Q: What does a mean-field microkinetic model on RPBE//rev-vdW-DF2 (worse than guessing on published processes) give for thermal ALD Mo on Mo(110), pulse sequence MoCl₅ → O₂ → NH₃ (doses: 10 Pa for 2 s then 100 Pa for 10 s then 100 Pa for 10 s, with 5 s purges) (remark: this model missed its lab check; saturation is unsure, as dense layers rebuild the surface; no growth of Mo, with solid Mo4O11 favoured; that may be false, as this functional puts deposition too far uphill)?
A: The net growth per cycle (GPC) of Mo at 100 °C is 0.00 atoms/nm², the net growth per cycle (GPC) of Mo at 200 °C is 0.00 atoms/nm², the net growth per cycle (GPC) of Mo at 300 °C is 0.00 atoms/nm² and the net growth per cycle (GPC) of Mo at 400 °C is 0.00 atoms/nm².